formula & symmetry & case & functional & RPBE adsorption energy of C [eV] & RPBE-calculated adsorption energy E$_{ads}$ for CH$_{3}$ [eV] & RPBE adsorption energy of C relative to that of CH$_{3}$ [eV] \\
\hline
Tb2Pd2Sn & P4/mbm & (201) facet & RPBE & 3.16 & 0.63 & 2.53 \\